Computed values

Formula  Case  Functional  Remark  Half the slab's total excess 2D stress along the 7.11 Å lattice vector (tensile positive) [N/m]  Excess stress per surface transverse to the 7.11 Å cell edge (positive values tensile) [N/m]  Magnitude of the shear component of the excess stress per face along the 7.11 Å axis [N/m]
slab model of the orthorhombic Pca21 HfO₂ (111) surface (free-standing, 5 cation layers)  polar axis ∥ c, double-sided HF adsorption at 4 per 45 Å² per face  r2SCAN+rVV10  not checked against measurements; includes the effect of the field from its faces' net charge  -1.41  0.13  0.21